Simulation summary

crystal & symmetry & case & functional & mean distance to the nearest neighbour [Å] & mean distance from the Zr site to its 8 nearest neighbours [Å] \\
\hline
cubic zirconium ruthenium germanide ZrRu$_{2}$Ge & Fm$\bar{3}$m & at the lattice parameters of TiRu$_{2}$Ge & r2SCAN & 2.618 & 2.618 \\